Calculated properties

compound & system & functional & remark & defect level (+3/+2) above the valence band edge of monolayer WS$_2$ [eV] \\
\hline
an O vacancy with added H near the interface of amorphous HfO2 on monolayer WS2 & 1.1 Å into the amorphous HfO2 from interface 1 & HISS & one site in one model; one charge is only metastable; the passivant doesn't stay bonded at the defect; includes a wider rearrangement of the stack; the same calculation in HSE06 missed its lab check & 3.99 \\